Calculated properties

Compound & System & Functional & Remark & Solute binding energy at the most stable site relative to a substitutional site in bulk Al$_3$Sc, negative if bound [eV] \\
\hline
Σ5 (210)[001] symmetric tilt CSL boundary in L1₂ Al$_3$Sc with Sc substituted by W & one solute per 1.12 nm² of boundary area & r2SCAN & not checked against measurements & -0.43 \\